Computed values

[DFT-HSE06] monoclinic HfO₂, niobium incorporated on the hafnium sublattice adjacent to indium incorporated on the hafnium sublattice, charge +1, spin 1/2, about C1 symmetry, nucleus: Nb with 7 O at 1.88 to 2.26 Å, part of the defect, 3.75 Å from the atom with the most spin: net spin on the atom (in its Voronoi cell) = -0.001 electrons, net d spin on the atom (in its PAW sphere) = -0.001 electrons
[PBEsol on HSE06 geometries] beta-Si₃N₄, titanium incorporated on the silicon sublattice adjacent to aluminum incorporated on the silicon sublattice, charge 0, spin 1/2, about C1 symmetry, nucleus: Si with 4 N at 1.72 to 1.77 Å, 1.77 Å from the atom with the most spin, the higher in isotropic coupling's size of 2 such: net spin on the atom (in its Voronoi cell) = 0.001 electrons
[r2SCAN on HSE06 geometries] HfZrO4 (Pc), La on Hf's site next to W on Hf's site, polar orthorhombic phase, Hf and Zr in alternate (001) planes, charge -2, spin 3/2, about C1 symmetry, nucleus: Zr with 7 O at 2.05 to 2.31 Å, 3.46 Å from the atom with the most spin: net spin on the atom (in its Voronoi cell) = 0.018 electrons
[DD-PBE0 on HSE06 geometries] Si, cobalt interstitial adjacent to indium on a lattice site, charge 0, spin 1, about C3v symmetry, nucleus: Si with 3 Si at 2.33 to 2.34 Å, 1 In at 2.59 Å and 1 Co at 2.80 Å, 2.8 Å from the atom with the most spin, mean of 3 alike: net spin on the atom (in its Voronoi cell) = 0.026 electrons
[r2SCAN on HSE06 geometries] bixbyite In₂O₃ (Ia-3, no. 206), oxygen interstitial adjacent to titanium incorporated on the indium sublattice, charge +2, spin 1/2, on the In site with 6 O at a mean 2.19 Å, about C1 symmetry, nucleus: In with 6 O at 2.13 to 2.24 Å, 4.94 Å from the atom with the most spin: net spin on the atom (in its Voronoi cell) = 0.000 electrons
[DFT-HSE06] GaP, zinc incorporated on the gallium sublattice adjacent to oxygen incorporated on the phosphorus sublattice, charge -1, spin 1/2, about Cs symmetry, nucleus: P with 4 Ga at 2.35 to 2.39 Å, 2.39 Å from the atom with the most spin (remark: this charge is never the stable one): net spin on the atom (in its Voronoi cell) = 0.056 electrons, net s spin on the atom (in its PAW sphere) = 0.005 electrons, net p spin on the atom (in its PAW sphere) = 0.019 electrons, net d spin on the atom (in its PAW sphere) = 0.004 electrons
[PBEsol on HSE06 geometries] beta-SiC, scandium incorporated on the silicon sublattice, 3C polytype, charge 0, spin 1/2, about C3v symmetry, nucleus: Sc with 4 C at 2.10 to 2.17 Å, part of the defect, 2.17 Å from the atom with the most spin: net spin on the atom (in its Voronoi cell) = 0.104 electrons
[DFT-HSE06] A-La₂O₃, oxygen interstitial adjacent to hafnium incorporated on the lanthanum sublattice, charge +2, spin 1/2, about C1 symmetry, nucleus: La with 8 O at 2.34 to 3.14 Å, 4.88 Å from the atom with the most spin: net spin on the atom (in its Voronoi cell) = 0.002 electrons, net p spin on the atom (in its PAW sphere) = 0.002 electrons
[r2SCAN on HSE06 geometries] m-ZrO₂, osmium incorporated on the zirconium sublattice, charge -3, spin 1/2, about C1 symmetry, nucleus: Os with 4 O at 1.97 to 2.09 Å and 1 Zr at 2.64 Å, part of the defect and with the most spin (remark: this charge is never the stable one): net spin on the atom (in its Voronoi cell) = 0.878 electrons
[DFT-HSE06] sinoite (Si₂N₂O), nitrogen-on-oxygen antisite adjacent to a nitrogen-on-oxygen antisite, charge -1, spin 1/2, about Cs symmetry, nucleus: Si with 4 N at 1.70 to 1.73 Å, 1.7 Å from the atom with the most spin, mean of 2 alike (remark: this charge is never the stable one): net spin on the atom (in its Voronoi cell) = 0.002 electrons, net s spin on the atom (in its PAW sphere) = -0.004 electrons, net p spin on the atom (in its PAW sphere) = -0.009 electrons, net d spin on the atom (in its PAW sphere) = 0.007 electrons
[DD-PBE0 on HSE06 geometries] cubic Y₂O₃, antimony incorporated on the yttrium sublattice, charge +1, spin 1/2, on the Y site with 6 O at a mean 2.28 Å, about C3 symmetry, nucleus: Y with 6 O at 2.27 to 2.31 Å, 5.3 Å from the atom with the most spin, mean of 3 alike (remark: this charge is never the stable one): net spin on the atom (in its Voronoi cell) = 0.001 electrons
[r2SCAN on HSE06 geometries] cubic C (Fd-3m, no. 227), gold on a lattice site, charge -1, spin 1, about C3v symmetry, nucleus: C with 4 C at 1.47 to 1.56 Å, 2.66 Å from the atom with the most spin, mean of 3 alike: net spin on the atom (in its Voronoi cell) = -0.008 electrons
[r2SCAN on HSE06 geometries] α-Al2O3 (R-3c), C on Al's site next to Zn on Al's site, charge -1, spin 1/2, about C1 symmetry, nucleus: C with 3 O at 1.36 to 1.40 Å, part of the defect and with the most spin: net spin on the atom (in its Voronoi cell) = 0.683 electrons
[PBEsol on HSE06 geometries] wurtzite GaN (P63mc), Fe on Ga's site next to P on N's site, charge +1, spin 2, about C3v symmetry, nucleus: P with 1 Fe at 2.22 Å and 3 Ga at 2.26 Å, part of the defect, 2.22 Å from the atom with the most spin (remark: may be spin-contaminated): net spin on the atom (in its Voronoi cell) = -0.040 electrons
[PBEsol on HSE06 geometries] Ge, carbon on a lattice site adjacent to bismuth on a lattice site, at the measured lattice, charge 0, spin 1/2, about C3v symmetry, nucleus: Ge with 4 Ge at 2.45 to 2.46 Å, 5.88 Å from the atom with the most spin, mean of 3 alike: net spin on the atom (in its Voronoi cell) = 0.010 electrons
[r2SCAN on HSE06 geometries] rutile TiO₂ (P4₂/mnm, no. 136), platinum incorporated on the titanium sublattice, charge +1, spin 1/2, about C1 symmetry, nucleus: O with 3 Ti at 1.92 to 2.05 Å, 2.77 Å from the atom with the most spin: net spin on the atom (in its Voronoi cell) = 0.016 electrons